Computed values

* amorphous InGaZnO₄ with a low mass density of 5.53 g cm⁻³, O atom (bonded to 1 In and 2 Ga; 2.65 Å from the defect) at an O vacancy holding one H (charge +1; as H on metal; the missing O was bonded to 2 In and 1 Ga; nearest metals Ga at 2.0 Å, In at 2.1 Å, In at 2.7 Å, Ga at 3.0 Å and Zn at 3.3 Å): HSE06 on r2SCAN geometries (remark: such values missed their lab check; a learned potential made the glass) C_Q(¹⁷O) 5.81 MHz